DFT results

According to r²SCAN+D3(BJ)-ATM, a neutral Hg monovacancy (site 1 of 5) in Hg5 Mg1 Se1 Te5 (space group P1) (36-atom supercell, elemental reference states) has an energy of formation of 1.7 eV.
At the r2SCAN meta-GGA level, a neutral Na monovacancy (6-fold site) in Ba6 N1 Na16 (space group Im-3m) (46-atom supercell, elemental reference states) shows an energy of formation of 0.5 eV.